First-principles data

DFT (LDA) predicts that As₅Bi₃Se₁₂ (Pm) (remark: doubtful: it includes the strain energy of another functional's geometry) has a formation energy referenced to the Pnma phases of Bi₂Se₃ and As₂Se₃ of 28.13 meV/atom.